Simulation summary

We ran r2SCAN+rVV10 on TlCmTe2 (R-3m) and found that its electron effective mass mn* (density of states) is 1.9 m₀, its effective DOS Nc (T = 300 K) is 6.4e+19 cm⁻³, its energy separation to the next conduction band of the same spin is 0.25 eV, its hole mass is 0.30 m₀, its hole DOS mass mdh is 0.30 m₀ and its valence band effective density of states Nv at 300 K is 4.1e+18 cm⁻³.

When Ti3SeBr7 (P3) is calculated with r2SCAN+U+rVV10, the electron effective mass mn* (density of states) is 12 m₀, the effective DOS Nc (T = 300 K) is 1e+21 cm⁻³, the energy separation to the next conduction band of the same spin is 0.00 eV, the ΔE from CBM to opposite-spin CBM is 0.42 eV, the hole mass is 6.6 m₀ and the hole DOS mass mdh is 6.5 m₀.

We ran DFT-r2SCAN on HfInF5 (P21/c) and found that its electron effective mass mn* (density of states) is 4.0 m₀, its effective DOS Nc (T = 300 K) is 2e+20 cm⁻³, its energy separation to the next conduction band is 0.12 eV, its hole mass is 4.5 m₀, its hole DOS mass mdh is 11 m₀ and its valence band effective density of states Nv at 300 K is 9.5e+20 cm⁻³.

When Eu2Cs3Cl9 (P-3m1) is calculated with r2SCAN+rVV10, the electron effective mass mn* (density of states) is 3.1 m₀, the effective DOS Nc (T = 300 K) is 1.4e+20 cm⁻³, the energy separation to the next conduction band of the same spin is 0.15 eV, the ΔE from CBM to opposite-spin CBM is 4.04 eV, the hole mass is 3.0 m₀ and the hole DOS mass mdh is 3.5 m₀.

We ran r2SCAN+U on Fe2Cs2P3O8F7 (Aea2) and found that its electron effective mass mn* (density of states) is 18 m₀, its effective DOS Nc (T = 300 K) is 2e+21 cm⁻³, its energy separation to the next conduction band of the same spin is 0.00 eV, its hole mass is 11 m₀, its hole DOS mass mdh is 9.9 m₀ and its valence band effective density of states Nv at 300 K is 7.8e+20 cm⁻³.

We ran r2SCAN+rVV10 on BaAgAuGeS4 (C2) and found that its electron effective mass mn* (density of states) is 0.66 m₀, its effective DOS Nc (T = 300 K) is 1.3e+19 cm⁻³, its energy separation to the next conduction band is 1.41 eV, its hole mass is 0.45 m₀, its hole DOS mass mdh is 0.46 m₀ and its valence band effective density of states Nv at 300 K is 7.8e+18 cm⁻³.

We ran DFT-r2SCAN on AlCu2LaS4 (I222) and found that its electron effective mass mn* (density of states) is 2.4 m₀, its effective DOS Nc (T = 300 K) is 9.5e+19 cm⁻³, its energy separation to the next conduction band is 0.26 eV, its hole mass is 0.47 m₀, its hole DOS mass mdh is 0.47 m₀ and its valence band effective density of states Nv at 300 K is 8e+18 cm⁻³.

We ran r2SCAN+U+rVV10 on MoHgCl5 (P-1) and found that its electron effective mass mn* (density of states) is 7.3 m₀, its effective DOS Nc (T = 300 K) is 4.9e+20 cm⁻³, its energy separation to the next conduction band of the same spin is 0.00 eV, its ΔE from CBM to opposite-spin CBM is 0.04 eV, its hole mass is 2.1 m₀ and its hole DOS mass mdh is 2.6 m₀.

We ran r2SCAN+rVV10 on NpTl2Cs3Cl9 (P-3m1) and found that its electron effective mass mn* (density of states) is 9.5 m₀, its effective DOS Nc (T = 300 K) is 7.3e+20 cm⁻³, its energy separation to the next conduction band of the same spin is 0.00 eV, its hole mass is 0.93 m₀, its hole DOS mass mdh is 0.90 m₀ and its valence band effective density of states Nv at 300 K is 2.1e+19 cm⁻³.

We ran r2SCAN+rVV10 on BaNaSeF (P4/nmm) and found that its electron effective mass mn* (density of states) is 0.37 m₀, its effective DOS Nc (T = 300 K) is 5.6e+18 cm⁻³, its energy separation to the next conduction band is 0.24 eV, its hole mass is 1.6 m₀, its hole DOS mass mdh is 5.6 m₀ and its valence band effective density of states Nv at 300 K is 3.3e+20 cm⁻³.

We ran DFT-r2SCAN on EuLi2SiO4 (P3121) and found that its electron effective mass mn* (density of states) is 0.41 m₀, its effective DOS Nc (T = 300 K) is 6.6e+18 cm⁻³, its energy separation to the next conduction band of the same spin is 0.39 eV, its ΔE from CBM to opposite-spin CBM is 0.41 eV, its hole DOS mass mdh is 43 m₀ and its valence band effective density of states Nv at 300 K is 7.1e+21 cm⁻³.

We ran r2SCAN+rVV10 on K4Tb3YS8 (R-3m) and found that its electron effective mass mn* (density of states) is 1.4 m₀, its effective DOS Nc (T = 300 K) is 3.9e+19 cm⁻³, its energy separation to the next conduction band is 0.00 eV, its hole mass is 0.86 m₀, its hole DOS mass mdh is 1.7 m₀ and its valence band effective density of states Nv at 300 K is 5.4e+19 cm⁻³.

When InBiSe (Pnma) is calculated with r2SCAN+rVV10, the electron effective mass mn* (density of states) is 0.19 m₀, the effective DOS Nc (T = 300 K) is 2.2e+18 cm⁻³, the energy separation to the next conduction band is 0.59 eV, the hole mass is 0.60 m₀, the hole DOS mass mdh is 1.6 m₀ and the valence band effective density of states Nv at 300 K is 5.1e+19 cm⁻³.

We ran DFT-r2SCAN on NpPaNa2N4 (P2/m) and found that its electron effective mass mn* (density of states) is 11 m₀, its effective DOS Nc (T = 300 K) is 9.2e+20 cm⁻³, its energy separation to the next conduction band of the same spin is 0.00 eV, its hole mass is 8.3 m₀, its hole DOS mass mdh is 11 m₀ and its valence band effective density of states Nv at 300 K is 8.9e+20 cm⁻³.

When Ag8GeTe6 (Pmn21) is calculated with r2SCAN+rVV10, the electron effective mass mn* (density of states) is 0.32 m₀, the effective DOS Nc (T = 300 K) is 4.6e+18 cm⁻³, the energy separation to the next conduction band is 0.42 eV, the hole mass is 0.89 m₀, the hole DOS mass mdh is 1.2 m₀ and the valence band effective density of states Nv at 300 K is 3.5e+19 cm⁻³.

When Bi13O20 (I23) is calculated with DFT-r2SCAN, the electron effective mass mn* (density of states) is 3.2 m₀, the effective DOS Nc (T = 300 K) is 1.4e+20 cm⁻³, the energy separation to the next conduction band of the same spin is 1.41 eV, the ΔE from CBM to opposite-spin CBM is 1.33 eV, the hole mass is 15 m₀ and the hole DOS mass mdh is 6.8 m₀.

We ran r2SCAN+rVV10 on C14H18Cl2N2Pd (P-1) and found that its electron effective mass mn* (density of states) is 12 m₀, its effective DOS Nc (T = 300 K) is 1e+21 cm⁻³, its energy separation to the next conduction band is 0.12 eV, its hole mass is 43 m₀, its hole DOS mass mdh is 17 m₀ and its valence band effective density of states Nv at 300 K is 1.7e+21 cm⁻³.

We ran DFT-r2SCAN on Ag6ClF7 (R3) and found that its electron effective mass mn* (density of states) is 16 m₀, its effective DOS Nc (T = 300 K) is 1.6e+21 cm⁻³, its energy separation to the next conduction band is 1.58 eV, its hole mass is 1.7 m₀, its hole DOS mass mdh is 7.9 m₀ and its valence band effective density of states Nv at 300 K is 5.5e+20 cm⁻³.

We ran r2SCAN+rVV10 on C26H20N2O8 (P-1) and found that its electron effective mass mn* (density of states) is 3.6 m₀, its effective DOS Nc (T = 300 K) is 1.7e+20 cm⁻³, its energy separation to the next conduction band is 1.00 eV, its hole mass is 3.5 m₀, its hole DOS mass mdh is 6.3 m₀ and its valence band effective density of states Nv at 300 K is 4e+20 cm⁻³.

When IrSnGaS2 (Cm) is calculated with DFT-r2SCAN, the electron effective mass mn* (density of states) is 0.43 m₀, the effective DOS Nc (T = 300 K) is 7.1e+18 cm⁻³, the energy separation to the next conduction band is 1.68 eV, the hole mass is 0.60 m₀, the hole DOS mass mdh is 0.69 m₀ and the valence band effective density of states Nv at 300 K is 1.4e+19 cm⁻³.

When MoTaO4 (I41md) is calculated with r2SCAN+U, the electron effective mass mn* (density of states) is 1.3 m₀, the effective DOS Nc (T = 300 K) is 3.5e+19 cm⁻³, the energy separation to the next conduction band of the same spin is 0.57 eV, the ΔE from CBM to opposite-spin CBM is 0.23 eV, the hole mass is 1.3 m₀ and the hole DOS mass mdh is 4.3 m₀.

When MnRb2SiTe4 (I-42m) is calculated with r2SCAN+rVV10, the electron effective mass mn* (density of states) is 0.47 m₀, the effective DOS Nc (T = 300 K) is 8e+18 cm⁻³, the energy separation to the next conduction band of the same spin is 0.64 eV, the hole mass is 1.9 m₀, the hole DOS mass mdh is 2.6 m₀ and the valence band effective density of states Nv at 300 K is 1.1e+20 cm⁻³.

We ran r2SCAN+rVV10 on MnTi2S6 (P-3m1) and found that its electron effective mass mn* (density of states) is 2.4 m₀, its effective DOS Nc (T = 300 K) is 9.2e+19 cm⁻³, its energy separation to the next conduction band of the same spin is 0.10 eV, its ΔE from CBM to opposite-spin CBM is 0.00 eV, its hole mass is 0.48 m₀ and its hole DOS mass mdh is 1.6 m₀.

When Li3Ti2V2O8 (C2/m) is calculated with r2SCAN+U, the electron effective mass mn* (density of states) is 1.9 m₀, the effective DOS Nc (T = 300 K) is 6.6e+19 cm⁻³, the energy separation to the next conduction band of the same spin is 0.07 eV, the hole mass is 3.3 m₀, the hole DOS mass mdh is 5.2 m₀ and the valence band effective density of states Nv at 300 K is 3e+20 cm⁻³.